Simulation summary

LAK + Landauer transport predicts that O at the Σ7(321)[$\bar{1}$11] symmetric tilt GB in bcc Mo (interstitial solute, 5.38×10¹⁴ atoms/cm²) (remark: the same calculation in r2SCAN missed its lab check on pure metals' clean boundaries; may not be converged) has an excess specific resistance relative to the clean boundary of 0.343 fΩ m², a RA of 1.14 fΩ m², a 1 − T̄ (T̄ = mean electron transmission probability) of 56.7 % and a Landauer conductance per unit cross-sectional area of 0.4957 ×10¹⁵ S/m².

r²SCAN-D4//ωB97X-D3(BJ) predicts that gaseous BCl2(OEt) (name: dichloro(ethoxy)borane) (remark: not checked against measurements; the ion is at best metastable; a dipole-bound anion wouldn't show in this basis) has an adiabatic electron affinity E$_{ea}$ of -0.12 eV.

PBE0-D3(BJ)/SMD//B3LYP-D4 predicts that the aqueous cleavage of the Si-H bond of Si(OSiH3)3-H (a cluster model of silicon's native oxide) by water (helped by F⁻) (3 further explicit waters, etchant at 1 mol/L, associative path) (remark: this method missed its lab check) has a Δ‡G at 25 °C (greatest increase from the reactants or any preceding local minimum) of 88.7 kJ mol⁻¹ and a per-bond log10 TST rate (rate in s⁻¹) for 1 M etchant at T = 25 °C of -2.7.

r²SCAN+rVV10 predicts that a C atom (bonded to O, and to 2 Si and Ti of the surface) of intact adsorbed CO on clean C54-TiSi$_{2}$(001) (θ = 0.64 nm⁻²) (remark: the thin slab distorts; the surface is metastable, as it has a lower form) has a bond distance R(C–O) of 1.32 Å, a shortest adsorbate–surface C–Si distance of 1.90 Å, a maximum C–Si bond distance to the substrate of 1.91 Å, a length of the C-Ti bond to the substrate of 2.19 Å and a height z (z = 0 at the top heavy atom of the adsorbate-free surface) of 1.1 Å.

r²SCAN+rVV10 on rev-vdW-DF2 geometries predicts that an ordered monolayer of the carboxylic acid C3H6O2 (R-COOH → RCOO* + H*, R = ethyl, H* on a surface anion) on bare (101)-oriented anatase TiO$_{2}$ substrate (areal density 2.58 nm⁻², 1-molecule supercell) (remark: this kind of calculation missed its lab check; such changes were mostly too negative) has a vacuum level shift ΔE$_{vac}$ on coating, excluding band bending of -1.56 eV.

rev-vdW-DF2 predicts that RuO(EtCp) adsorbed on Ru(0001) (remark: this method missed its lab check) has a reaction energy to form it from solid ruthenium and gaseous CH$_{4}$, H$_{2}$O and H$_{2}$ of 5.86 eV.

r²SCAN+rVV10 predicts that a rearranged form of hydroxylated hexagonal La2O3(0001), with OH, after adsorbing 3.3 HF per nm² (1.20 nm² cell) (remark: a rebuilt layer, which a real surface needn't reach) has a vacuum level offset between the modified and unmodified surfaces (modified minus unmodified), referenced to the bulk-like region of the slab of 0.37 eV.

scalar-relativistic r²SCAN predicts that an isolated neutral Kr–Au atom pair (lowest-lying electronic state obtained) has an energy of the highest occupied orbital at an internuclear distance of 0.35 Å of -3.36 eV, an energy of the highest occupied orbital at an internuclear distance of 0.4 Å of -4.00 eV, an energy of the highest occupied orbital at an internuclear distance of 0.45 Å of -3.02 eV, an energy of the highest occupied orbital at an internuclear distance of 0.5 Å of -1.73 eV, an energy of the highest occupied orbital at an internuclear distance of 0.6 Å of -2.87 eV and an energy of the highest occupied orbital at an internuclear distance of 0.7 Å of -2.48 eV.

ωB97M-V//ωB97X-D3(BJ) gives ion-pair production in the gas phase (e + NClBr$_{2}$ → NBr$_{2}$⁺ + Cl⁻ + e) (remark: not checked against measurements) a thermochemical threshold E$_{th}$(0 K) of 7.64 eV.

r²SCAN+rVV10 with HSE06 band edges gives argon in an interstitial position in 2H-tungsten(IV) selenide (dopant-favourable growth limit, μ_Ar − μ_Ar(elemental) = 0 eV) (remark: a lower state may be missing; not converged with the cell's size; not checked against measurements) a ΔE$_{f}$(q = 0) with the Fermi energy at the VBM of 3.60 eV and a ΔH$_{f}$ (E$_{F}$ = E$_{VBM}$ + E$_{g}$/2) of 3.60 eV.

scalar-relativistic Hartree-Fock predicts that an isolated neutral Rb–La atom pair (lowest-energy state found, zero impact parameter, as a function of c.m. collision energy) (remark: not checked against measurements) has a closest-approach distance at 1 eV of 2.933 Å, a closest-approach distance at 3 eV of 2.484 Å, a closest-approach distance at 10 eV of 2.051 Å, a closest-approach distance at 30 eV of 1.673 Å, a closest-approach distance at 100 eV of 1.293 Å and a closest-approach distance at 300 eV of 0.976 Å.

optB88-vdW//r²SCAN+rVV10 predicts that bis(acetylacetonato)dicarbonylruthenium adsorbed on a full inhibitor layer of acetic acid (bound by AcOH + OH* → C2H3O2* + H2O; 3.4 per nm²), less one molecule per cell, on amorphous SiO$_{2}$ with 4.1×10¹⁴ OH/cm² (1.45 nm² surface unit cell) (remark: not checked against measurements; one patch of a glass that a learned potential made; the slab has a lower form) has an energy change on adsorption of the intact molecule (negative if bound) of -1.28 eV.

ωB97M-V//ωB97X-D3(BJ) predicts that the gas-phase dissociative ionization e⁻ + IrCp(CO)(PMe3) → IrCp(CO)⁺ + PMe3 + 2 e⁻ (remark: not checked against measurements) has a thermochemical threshold E$_{th}$(0 K) of 9.96 eV.

r²SCAN+rVV10//rev-vdW-DF2 gives Ni(CH$_{3}$C(O)CC(CH$_{3}$)O) on the Al/Ni-terminated NiAl(110) surface (remark: the same calculation in rev-vdW-DF2 missed its lab check) a reaction energy to form it from solid nickel and gaseous CH$_{4}$, H$_{2}$O and H$_{2}$ of 5.71 eV.

ωB97M-V/SMD//B3LYP-D4 gives the aqueous cleavage of the Si-O bond of Si(CH=CH2)(OH)2-OSiH3 (a cluster model of a low-k film or a silane's monolayer) by OH⁻ (3 additional explicit water molecules, 1 M etchant, associative mechanism) (remark: this method missed its lab check) a Gibbs energy change ΔG for forming the prereaction complex from the separated reactants at 25 °C of -10.4 kJ mol⁻¹, a Gibbs energy of activation Δ‡G for TS1 measured from the isolated reactants (formation of the Si-O bond, 25 °C) of 43.5 kJ mol⁻¹, a ΔG(INT) vs. separated reactants (adduct, 25 °C) of 18.6 kJ mol⁻¹, a free energy of the second transition state (Si–O bond breaking) relative to the isolated reactants at 25 °C of 31.8 kJ mol⁻¹ and a relative Gibbs energy of the post-reaction complex (25 °C, separated reactants as zero) of -9.5 kJ mol⁻¹.

r²SCAN+rVV10 predicts that initially bare a-Al$_{2}$O$_{3}$ after replacement of 0.9 O/nm² with F (2 F per O replaced) (surface unit cell of 1.11 nm²) (remark: a rebuilt layer, which a real surface needn't reach; one patch of a glass that a learned potential made; the slab may be too thin) has a valence band maximum of the slab's upper half relative to vacuum of -7.07 eV and a lowest empty level of the top half of the slab, measured from vacuum of -2.68 eV.

r²SCAN+rVV10 gives the band of the Ge-H stretch of GeH bonded to two Si (one mode per cell) at the reacting site after the step H* + H* → H2(g) (with both atoms from the first of two neighbouring top atoms that aren't dimerised (SiH-H and GeH-H); each site atom also has an outer H) on (2×1) phase of H-covered Si(001) (2.4 nm² supercell) (remark: the product may have lower forms) an average length of the stretching bonds of 1.542 Å and a Cartesian interatomic force constant along the bond of 15.0 eV/Å².

scalar-relativistic MP2 predicts that an isolated neutral H–B atom pair (lowest electronic state found, relative to the separated-atom limit) (remark: not checked against measurements) has an E$_{int}$ at R = 0.05 Å of 1125.8 eV, an E$_{int}$ at R = 0.07 Å of 733.5 eV, an E$_{int}$ at R = 0.1 Å of 452.9 eV, an E$_{int}$ at R = 0.125 Å of 330.1 eV, an E$_{int}$ at R = 0.15 Å of 252.9 eV and an E$_{int}$ at R = 0.2 Å of 162.9 eV.

r²SCAN+rVV10 gives wurtzite Al0.67Sc0.33N with In on 16.7% of the cation sites (stress-free, one quasi-random Al24Sc16In8N48 cell) an effective coordination number of nitrogen of 3.7 and a mean bond length at N sites of 1.981 Å.

DFT-HSE06 gives cation-deficient wurtzite Al$_{0.75}$Sc$_{0.25}$N with 4.17% of cation sites vacant to compensate Zr on 12.5% of cation sites (no applied stress, one SQS realization with cell contents Al$_{28}$Sc$_{12}$Zr$_{6}$N$_{48}$) (remark: the same calculation in r2SCAN+rVV10 missed its lab check) a basal-plane high-frequency permittivity ε$_{∞}$,11, 3 ∥ c of 5.01 and an electronic contribution-only relative permittivity ε$_{∞}$,33, 3 ∥ c of 5.24.

transition-state theory on PBE0-D3(BJ) gives the gas-phase reaction In(iBu)3 → InH(iBu)2 + Me2C=CH2 (remark: not checked against measurements) a log10 of the high-pressure-limit rate constant in s⁻¹ at 200 °C of -1.2, a log10 of the high-pressure-limit rate constant in s⁻¹ at 300 °C of 1.3 and a log10 of the high-pressure-limit rate constant in s⁻¹ at 400 °C of 3.0.

DFT-HSE06 predicts that Se on O's site in monoclinic HfO2 (space group P21/c) (on the 4e site with 3 Hf + 1 O neighbours at a mean 2.19 Å) has a d$_{NN}$(Se–Hf) at q = 0 of 2.45 Å, a magnitude of the Se displacement from its lattice site for defect charge 0 of 0.86 Å, a d$_{NN}$(Se–Hf) at q = -2 of 2.42 Å and a magnitude of the Se displacement from its lattice site for defect charge -2 of 1.21 Å.

DFT-r2SCAN predicts that an In atom (bonded to 6 O; 3.73 Å from the defect) at an O vacancy holding one H (charge +1; as H on metal; the missing O was bonded to 2 In, 1 Ga and 1 Zn; nearest metals In at 2.0 Å, In at 2.2 Å, Zn at 2.5 Å, Ga at 2.8 Å and Zn at 3.6 Å) in amorphous indium gallium zinc oxide with an atomic ratio of In:Ga:Zn = 5:1:3 (remark: not checked against measurements; a learned potential made the glass; the structure isn't a minimum in HSE06; without the cell's charged background, about 0.2 eV higher per unit of positive charge; with the core hole its sign may differ) has an In 1s BE shift (initial state only) vs. mean In BE of the defect-free film of -0.23 eV and an initial-state In 1s core-level binding energy shift relative to the same atom in the defect-free structure of 0.18 eV.

LC-ωPBE-D3(BJ)/SMD//B3LYP-D4 predicts that the cleavage of the In–O bond by aqueous OH⁻ in the In(OH)F(H$_{2}$O)-OIn(OH)$_{2}$(H$_{2}$O) cluster model of In$_{2}$O$_{3}$ (3 more waters included explicitly, 1 mol dm⁻³ etchant, proceeds by hydrolysis) (remark: this method missed its lab check; the metal has fewer neighbors than in many solids, so may react far more easily than its film; the metal may hold too few waters; ωB97M-V's barriers on metals are below measured ones; forms with a further bridge, which can be much lower, were left out) has a Δ‡G at 25 °C (greatest increase from the reactants or any preceding local minimum) of 33.1 kJ mol⁻¹ and a per-bond log10 TST rate (rate in s⁻¹) for 1 M etchant at T = 25 °C of 7.0.

DFT-r2SCAN predicts that B at the Σ9 symmetric tilt grain boundary with [1$\bar{1}$0] tilt axis and (221) habit plane in fcc Ir (area per solute atom of 0.89 nm²) (remark: this method missed its lab check) has an E$_{seg}$ at the most stable segregation site, relative to an interstitial site in bulk Ir (negative if bound) of -1.74 eV.

PW6B95-D3(BJ)//ωB97X-D3(BJ) predicts that BBr$_{3}$ + N$_{2}$H$_{4}$ → BBr$_{2}$NHNH$_{2}$ + HBr (gas-phase protonolysis) has an enthalpy of reaction at 298 K of -77.3 kJ mol⁻¹.

rev-vdW-DF2 predicts that the CH$_{2}$CHO adsorbate on W(110) (remark: this method missed its lab check) has a formation energy taking CH$_{4}$(g), H$_{2}$O(g) and H$_{2}$(g) as reference states of 0.56 eV.

DFT-r2SCAN gives a Zn atom (bonded to 4 O; 3.60 Å from the defect) at an O vacancy (charge +2; the missing O was bonded to 2 Ga and 1 Zn; nearest metals Zn at 2.6 Å, Ga at 3.0 Å, Zn at 3.1 Å, Ga at 3.1 Å and In at 3.1 Å) in amorphous indium gallium zinc oxide with an atomic ratio of In:Ga:Zn = 1:1:4 (remark: not checked against measurements; a learned potential made the glass; includes a lasting rearrangement of the glass; without the cell's charged background, about 0.2 eV higher per unit of positive charge; with the core hole its sign may differ) a Zn 1s BE shift (initial state only) vs. mean Zn BE of the defect-free film of 0.44 eV and an initial-state Zn 1s core-level binding energy shift relative to the same atom in the defect-free structure of -0.07 eV.

r²SCAN+rVV10 gives a substrate-free ZrO$_{2}$ film 8 cation layers thick, cut parallel to the (011) plane of the antipolar Pbca crystal (indexed in a 10.1 × 5.3 × 5.1 Å basis, double-sided H$_{2}$O adsorption, 6 per side per 74 Å² cell) (remark: not checked against measurements) a mean surface M–(μ_1-H$_{2}$O) distance of 2.31 Å and an average Bader charge of surface H$_{2}$O bonded to 1 cation of 0.00 e.

B3LYP-D4/C-PCM predicts that the aqueous cleavage of the Zn-O bond of Zn(OH)(H2O)2-OGa(OH)2(H2O) (a cluster model of an oxide of In, Ga, Zn or Sn, such as IGZO or ITO) by F⁻ (3 further explicit waters, etchant at 1 mol/L, a path on which the metal first binds the new group) (remark: this method missed its lab check; the metal has fewer neighbors than in many solids, so may react far more easily than its film; the metal may hold too few waters; ωB97M-V's barriers on metals are below measured ones; forms with a further bridge, which can be much lower, were left out) has a Gibbs free energy increase at 25 °C between the two points that define the ωB97M-V barrier of 34.3 kJ mol⁻¹.

DFT-HSE06 gives Cl on C's site in B4C (space group Cm) (on the 2a site with 4 B neighbours at a mean 1.56 Å) a max. stable charge state q of 3 e.

HSE06 on r²SCAN geometries gives an O atom (bonded to 2 In and 1 Ga at 1.83 to 2.13 Å) in amorphous indium gallium zinc oxide with an atomic ratio of In:Ga:Zn = 2:2:1 (quenched sample no. 4, free of defects) (remark: such values missed their lab check; a learned potential made the glass) a NQCC C_Q for ¹⁷O of 6.09 MHz.